DFT results

GGA-PBE gives the (110) face of HgTe (#216) (t<sub>film</sub> = 11.5 Å) (remark: doubtful: it includes the strain energy of another functional's geometry) a surface energy of 0.11 J/m2.

GGA-PBEsol gives the (010) face of HfZrTiN<sub>3</sub> (#44) (t<sub>film</sub> = 6.7 Å) a surface energy of 1.58 J/m2.